DFT results

With r2SCAN+SOC, we obtain for electron carriers in Cs2KRh(CN)6 in P21/c (remark: The electrons are so heavy that they may hop rather than move in bands, which the calculation assumes) a (S²σ/τ)_max at T = 300 K of 2.1 ×10¹⁰ W/(m K² s), a (S²σ/τ)_max at T = 600 K of 1.3 ×10¹⁰ W/(m K² s) and a (S²σ/τ)_max at T = 900 K of 0.96 ×10¹⁰ W/(m K² s).